With HSE06-D3(BJ)//r2SCAN+rVV10, we obtain for the etch step (*N)3Si(NH2) + HF(g) → (*N)3SiF + NH3(g) (HF replacing NH2, with a neighbouring group of the surface as the proton's relay) on Si<sub>3</sub>N<sub>4</sub> (amorphous, surface NH<sub>2</sub>: 4.3 nm⁻², surface NH: 4.3 nm⁻²) (at the Si that starts bonded to N at 1.73, N at 1.73, N at 1.79 and N at 1.79 Å, whose 1.73 Å bond breaks, 1.16 nm² cell) (remark: r2SCAN+rVV10 missed its lab check on barriers; a higher saddle may lie on the way; its edge-sharing tetrahedra may be unusually reactive; one patch of a glass that a learned potential made; one site of one small amorphous model; the surface is metastable, as it has a lower form) an activation energy from the adsorbed state of 1.31 eV, an E<sub>TS</sub> (relative to separated reactants) of 0.37 eV and a reverse activation energy relative to the adsorbed products of 1.66 eV.
Calculations on the reaction H* + H* → H2(g) (recombinative desorption) at neighbouring atoms of two dimers in one row (Ge-H and Ge-H) on H-covered Ge(001)-2×1, strained by −1.5% in its plane (2.48 nm² cell) with HSE06-D3(BJ)//r2SCAN+rVV10 (remark: r2SCAN+rVV10 missed its lab check on barriers) yield an activation energy E<sub>a</sub> of 1.70 eV, a reverse activation energy from the adsorbed products of 0.04 eV and an energetic span of the reaction path, desorption included (largest rise from any state to a later one) of 1.70 eV.